DFT results

formula & space group & method & remark & formation energy [eV per atom] \\
\hline
ordered Ga$_{0.6}$Al$_{0.4}$P & C2, monoclinic & HSE06 & - & -0.6 \\
Ag$_{2}$CdSnS$_{2}$Se$_{2}$ & Fmm2, orthorhombic & LDA & doubtful: it includes the strain energy of another functional's geometry & -0.3 \\